[ωB97M-V//ωB97X-D3(BJ)] gas-phase electron-impact dissociative ionization e + CoF₂Cl → CoFCl⁺ + F + 2e (remark: not checked against measurements): 0 K thermochemical limit for the reaction = 13.76 eV
[B2GP-PLYP-D3(BJ)//ωB97X-D3(BJ)] gas-phase electron-impact dissociative ionization e + GaBr₃ → GaBr₂⁺ + Br + 2e (remark: not checked against measurements): 0 K thermochemical limit for the reaction = 11.26 eV
[r2SCAN-D4//ωB97X-D3(BJ)] gas-phase electron-impact dissociative ionization e + SiFClBrI → SiFClBr⁺ + I + 2e (remark: not checked against measurements): 0 K thermochemical limit for the reaction = 11.19 eV
[r2SCAN-D4//ωB97X-D3(BJ)] gas-phase dissociative attachment (e + Sb(SH)₃ → SH⁻ + Sb(SH)₂) (remark: not checked against measurements): 0 K thermochemical limit for the reaction = 0.27 eV
[PBE0-D3(BJ)//ωB97X-D3(BJ)] gas-phase dissociative ionization e⁻ + Al(hfac) → Al⁺ + hfac + 2 e⁻, hfac: hexafluoroacetylacetonato (remark: not checked against measurements): 0 K thermochemical limit for the reaction = 11.26 eV
[ωB97M-V//ωB97X-D3(BJ)] dissociation of an isolated InI₃ molecule into InI₂ and I⁻ upon capture of a free electron (remark: not checked against measurements): 0 K thermochemical limit for the reaction = -0.43 eV
[CCSD(T)//ωB97X-D3(BJ)] gas-phase dissociative electron attachment e⁻ + BMe(OH)2 → BMe(OH) + OH⁻ (remark: not checked against measurements): 0 K thermochemical limit for the reaction = 4.54 eV
[r2SCAN-D4//ωB97X-D3(BJ)] dissociation of an isolated TaHCl₂ molecule into TaCl₂ and H⁻ upon capture of a free electron (remark: not checked against measurements; a ground state's spin is unsure): 0 K thermochemical limit for the reaction = 2.37 eV